Simulation summary

Task: estimate the HSE06 result for BaUIr2 (R-3m).
Answer: maximum local magnetic moment 1.50 μB, μ0M 0.20 T and ferromagnetic stabilization energy relative to the lowest competing magnetic order 37 meV per magnetic atom

Task: estimate the r2SCAN+rVV10 result for NiCrVO5 (C2/c).
Answer: theoretical bandgap 1.08 eV

Task: estimate the HSE06 result for Li2OsNbO6 (R3).
Answer: ΔHf -1.99 eV atom⁻¹

Q: What does r2SCAN+rVV10 give for NeHg2Cl4 (I-4)?
A: The volume is 26.5 Å³/atom.